First-principles data

DFT-PBE gives the (1 1 0) facet of ordered Hf₀.₂₅Ti₀.₇₅ (P4/mmm) (10.6 Å thin film) an E_surf of 1.5 J m-2.

DFT-PBEsol predicts that the (0 1 0) facet of tantalum vanadium carbide Ta₂VC₃ (Immm) (8.7 Å thin film) has a mean nearest-neighbour distance of 2.076 Å, a slab thickness between the outermost nuclei of 6.663 Å and a minimum distance between any two atoms of 1.961 Å.

DFT-PBEsol gives ordered Cs₀.₂₅Rb₀.₇₅F (Pm3̄m) a volume per atom of 23 Å³/atom.

DFT-PBE gives B2 cobalt aluminide (Pm3̄m) an average DOS within approximately ±0.2 eV of the Fermi level of 0.385 states/eV per atom and an average Fermi velocity of 3.398 10⁵ m/s.